Hf₃S₄Se₂, isolated sheet, uniaxially strained in-plane by -1%, normal to a shortest lattice vector
functional: PBE0@PBE
calculated lowest direct band-gap energy E_dir: 2.695 eV

Ru₂MoNi (P2/m)
functional: WC
volume: 13.4 Å³/atom